Computed values

| Formula | Functional | Remark | Result |
|---|---|---|---|
| fcc Pt(110) contact to trigonal Si3N4(10-10) | r²SCAN+rVV10 with HSE06 band edges | this method failed a lab check: a barrier's change between two metals on one substrate | n-type barrier height 4.42 eV; p-type barrier height 1.72 eV |
| hexagonal Tm(10-10) deposited on C49 ZrSi2(021) | r²SCAN+rVV10 | - | work of separation W_sep 3.42 J m⁻²; shortest interatomic distance across the interface 2.76 Å; Φ(film) − Φ(substrate) -1.31 eV |
| Fm-3m Co2MnSi(110) on Cc Ga2Se3(010) | r²SCAN+rVV10 | - | shortest interatomic distance across the interface 2.36 Å; interface dipole potential 0.45 eV |
| MoSi2 in contact with Si(001), with Sb segregation | r²SCAN with HSE06 band edges | this method failed its lab check | n-type barrier height 0.48 eV; p-type barrier height 0.64 eV |
| In0.875Ga0.125P–InAs0.3125P0.6875 heterointerface, coherently strained to (110)-oriented InP | HSE06 + SOC | - | conduction band offset Ec(second layer) − Ec(first layer) -0.072 eV; valence band offset Ev(first layer) − Ev(second layer) -0.199 eV; computed band gap Eg of the first layer 1.314 eV; computed band gap Eg of the second layer 1.043 eV |
| L21 Co2FeSi(110) contact to perovskite GdGaO3(001) | r²SCAN+rVV10 with HSE06 band edges | this method failed a lab check: a barrier's change between two metals on one substrate; 4f levels left out | n-type barrier height 2.09 eV; p-type barrier height 3.73 eV |
| VB2 in contact with AlSb(110) | r²SCAN | - | specific interfacial energy 1.31 J m⁻² |
| tetragonal InPS4(100) deposited on cubic ZrO2(111) | r²SCAN+rVV10 | - | work of separation W_sep 0.33 J m⁻²; shortest interatomic distance across the interface 2.03 Å; interface dipole potential 0.88 eV |